| Formula | Symmetry | Theory | Remark | Polycrystalline shear wave velocity [km s⁻¹] | θD^el [K] |
|---|---|---|---|---|---|
| Ag4CaBaS4 | C2/m | SevenNet-l3i5 (machine-learned potential) | - | 1.804 | 212.3 |
| AgPt2Ir | Pmmm | HSE06 | - | 2.065 | 278.2 |
| Al3NiPt4 | I4/mmm | HSE06 | - | 2.482 | 345.0 |
| PtRhWV | Pmmm | HSE06 | - | 3.309 | 453.1 |
| Hg8S6TeSe | Pm | PBEsol | - | 1.373 | 154.2 |
| Sc2NbPt6Ni3 | C2/m | SevenNet-l3i5 (machine-learned potential) | - | 2.110 | 286.1 |
| FeCo2NiN | P4/mmm | HSE06 | - | 3.242 | 489.5 |
| InAlCr8 | P-1 | MACE-MPA-0 (machine-learned potential) | not the ground state | 3.510 | 495.3 |
| Ga4InN5 | Imm2 | PBEsol | - | 3.792 | 547.6 |
| Sr2Al3GaS4Se4 | Pm | PET-OMat-S (machine-learned potential) | - | 2.340 | 261.0 |
| VAl2Ga3Fe6 | Immm | MACE-MPA-0 (machine-learned potential) | - | 3.221 | 466.2 |
| SnCdCu2Se2S2 | Fmm2 | MACE-MPA-0 (machine-learned potential) | - | 1.919 | 224.2 |
| RuCaSrH6 | F-43m | LDA | - | 3.067 | 460.9 |
| Ta6NiPt3 | Amm2 | PET-OMat-S (machine-learned potential) | - | 1.997 | 261.1 |
| BiSn2Zn2P2As | C2 | PET-MAD-S 1.6 (machine-learned potential) | - | 2.296 | 257.3 |
| FeCoPt2Ni4 | C222 | EAM (force field) | - | 2.136 | 316.4 |